Au (space group Fm-3m), +1.5% biaxial strain in the (111) plane by DFT-HSE06 -> DOS within ~0.2 eV of EF 0.235 states/eV per atom, ⟨vF⟩ 16.32 10⁵ m/s, mean in-plane stress σ∥ (positive = tensile) 1.767 GPa
ordered Ba₀.₅Sr₀.₅Ag₂ (space group Immm) by DFT-PBEsol -> DOS within ~0.2 eV of EF 0.369 states/eV per atom, Hill-averaged shear modulus GH 17.71 GPa, Young's modulus E in the Hill approximation 46.49 GPa, Poisson's ratio νH in the Hill approximation 0.312, longitudinal sound speed in the polycrystalline material 3.102 km s⁻¹, transverse sound velocity vt of the polycrystalline aggregate 1.621 km s⁻¹